According to PBEsol, ordered In$_{0.4}$Al$_{0.6}$As (space group R3m, rhombohedral) has an elastic constant C$_{13}$ of 35.73 GPa, an elastic constant C$_{33}$ of 124.8 GPa, an elastic constant C$_{44}$ of 29.21 GPa, a Poisson's ratio from the Hill-averaged bulk and shear moduli of 0.280, a Vickers hardness predicted by an empirical model of 5.037 GPa and an aggregate compressional wave velocity V$_P$ of 4.894 km s⁻¹. According to r²SCAN, the V$_{\mathrm{Al}}^{0}$ defect (site 3 of 4) in In$_2$Al$_4$NP$_5$ (space group P1, triclinic) (24 atoms per supercell) (remark: doubtful: the moment doesn't fit the electron count, so bands are partly filled on this k-mesh) has a net spin magnetic moment per cell of 0.750 μB and a largest on-site spin moment of 0.171 μB. At the PBE level, a PdAgCuIn(11$\bar{2}$0) slab (space group P3m1, trigonal) (9.1 Å slab) shows a mean nearest-neighbour (NN) spacing of 2.602 Å, a slab thickness between the outermost nuclei of 8.693 Å and a smallest interatomic separation of 2.462 Å. At the PBE0@PBE level, a GeSi$_2$N$_4$(010) slab (space group P2$_1$/m, monoclinic) (5.9 Å slab) shows a calculated bandgap energy of 3.7 eV. At the r²SCAN level, W$_3$VS$_8$ (space group Pmm2, orthorhombic) shows a density of states within about 0.4 eV of the Fermi energy of 0.218 states/eV per atom. At the PBE level, the (110) surface of NbP (space group I41md) (4.7 Å film) (remark: doubtful: it includes the strain energy of another functional's geometry) shows a surface energy of 2.0 J/m^2. At the PBEsol level, Mg3ZnSi4N8 (space group R-3m) shows a CBM effective mass of 0.36 m_e. At the HSE06 level, the V$_{\mathrm{Al}}^{0}$ defect in In$_2$AlNP$_2$ (space group P3m1, trigonal) (24 atoms per supercell) (remark: doubtful: the step to a band edge, which was taken from another method's bands, may not hold here) shows a calculated occupied-unoccupied gap of 0.000 eV.